Computed values

formula	symmetry	case	functional	remark	result	experiment
Sn3Ge7Si2	C2	neutral Ge vacancy (site 6 of 6), 36-atom cell	TM	-	N(E) within ~0.4 eV of EF 0.199 states/eV per atom	-
Cr2GeMnSe6	R3	neutral Xe in an interstitial position, supercell of 30 atoms	GGA-PBEsol	-	N(E) within ~0.4 eV of EF 0.541 states/eV per atom; near-EF spin polarization 12.25 %; net μ_spin per cell 24.99 μ_B; max. atomic spin moment ms 3.323 μ_B	-
La6NbO12	R-3	substitutional Ca impurity at the La site, sublattice concentration 1/12	HSE	doubtful: the run may have ended in a false, metastable or unconverged electronic or spin state	N(E) within ~0.4 eV of EF 0.664 states/eV per atom	-
CoFePt2	I4/mmm	neutral Co antisite on the Fe site, supercell of 32 atoms	r²SCAN	-	N(E) within ~0.4 eV of EF 0.510 states/eV per atom; near-EF spin polarization -44.07 %; net μ_spin per cell 47.07 μ_B; max. atomic spin moment ms 3.391 μ_B	-
S3ScU	Cmcm	-	r²SCAN	-	N(E) within ~0.4 eV of EF 0.521 states/eV per atom; near-EF spin polarization 77.62 %; max. atomic spin moment ms 2.539 μ_B	-
BaSrZrTaO6	F-43m	-	HSE	-	N(E) within ~0.4 eV of EF 0.170 states/eV per atom; Hill-averaged shear modulus GH 89.29 GPa; modulus of elasticity (Hill average) 230.1 GPa; highest Γ-point phonon frequency of the simulation cell 795.1 1/cm; Poisson's ratio (Voigt–Reuss–Hill average) 0.288; aggregate compressional wave velocity VP 6.504 km/s	-
CuPt6W	P4/mmm	substitutional Ag impurity at the Cu site, sublattice concentration 1/4	r²SCAN+rVV10	-	N(E) within ~0.4 eV of EF 0.657 states/eV per atom	-
HfMgPtZn	F-43m	-	LDA	-	N(E) within ~0.4 eV of EF 0.416 states/eV per atom	-
CoPt6Ni5	P4/mmm	-	r²SCAN	-	N(E) within ~0.4 eV of EF 0.974 states/eV per atom; near-EF spin polarization -60.51 %; max. atomic spin moment ms 2.220 μ_B	-
FeGa2MgRu4	P4/mmm	neutral Mg antisite on the Ga site (8-fold site), supercell of 32 atoms	optPBE-vdW	not the ground state	N(E) within ~0.4 eV of EF 0.848 states/eV per atom; near-EF spin polarization 7.45 %; net μ_spin per cell 8.876 μ_B; max. atomic spin moment ms 2.236 μ_B	-
Cu7In	Fm-3m	neutral Cu monovacancy (next to 12 Cu), supercell of 32 atoms	HSE03	-	N(E) within ~0.4 eV of EF 0.217 states/eV per atom	-
GaGeMn	P4/nmm	-	HSE	-	N(E) within ~0.4 eV of EF 0.257 states/eV per atom; near-EF spin polarization -5.24 %; max. atomic spin moment ms 4.011 μ_B	ordered moment 1.66 μB (Cu2Sb type, for Mn, M(I) site)
Sc4PdAu2Ga	R-3m	neutral Pd-on-Sc antisite (14-fold site), 32-atom cell	r²SCAN+SOC	-	N(E) within ~0.4 eV of EF 0.579 states/eV per atom	-
Y2Pt2Sn	P4/mbm	Ag substituting for Pt, 1 in 12	BEEF-vdW	-	N(E) within ~0.4 eV of EF 0.511 states/eV per atom	-
GaMgPd2	P63/mmc	neutral Mg monovacancy, supercell of 32 atoms	r²SCAN	-	N(E) within ~0.4 eV of EF 0.368 states/eV per atom	-
Ag2Au5In6Sb2	P1	neutral Sb monovacancy (10-fold site), supercell of 30 atoms	HSE	-	N(E) within ~0.4 eV of EF 0.316 states/eV per atom	-
Mo5Ag2	I4/mmm	Cu substituting for Ag, 1 in 10	GGA-PBEsol	-	N(E) within ~0.4 eV of EF 0.738 states/eV per atom	-
Ca2Ge3Pd4Zn	P-4m2	substitutional In impurity at the Pd site (site 1 of 3), sublattice concentration 1/16	SOGGA11	-	N(E) within ~0.4 eV of EF 0.479 states/eV per atom	-
AuIn2Ti	P4/mmm	neutral Ti monovacancy, supercell of 32 atoms	v2-sregTM	-	N(E) within ~0.4 eV of EF 0.562 states/eV per atom	-
Ta2Pd9Zn	P4/mmm	W substituting for Ta, 1 in 8	GGA-PBEsol	-	N(E) within ~0.4 eV of EF 0.508 states/eV per atom	-
HfNb2O8Ti	Pm	neutral O monovacancy (site 1 of 8), supercell of 24 atoms	SOGGA	doubtful: the average over energy may be far from the value at the Fermi level itself, and can even change the other way	N(E) within ~0.4 eV of EF 0.372 states/eV per atom	-
BiZr	P4/nmm	neutral native Bi interstitial, supercell of 32 atoms	GGA-PBEsol	-	N(E) within ~0.4 eV of EF 0.649 states/eV per atom	-
Au2CaIn	P63/mmc	-	r²SCAN	-	N(E) within ~0.4 eV of EF 0.369 states/eV per atom	-
rock salt SY	-	substitutional Se impurity at the S site, 25% Se doping	HLE17	-	N(E) within ~0.4 eV of EF 0.499 states/eV per atom	-